Simulation summary

tetragonal BaCu2O2(001) with a tetragonal PrSF(001) overlayer by r2SCAN+rVV10 => work of separation (WoS) 1.22 J/m², minimum distance across the interface d_min 2.17 angstrom, interface dipole 2.63 eV